First-principles data

Task: estimate the LDA result for Al₃CuCo₂ (P4/mmm) (+0.75% equibiaxial strain in (100)).
Answer: volume 11.5 Å³/atom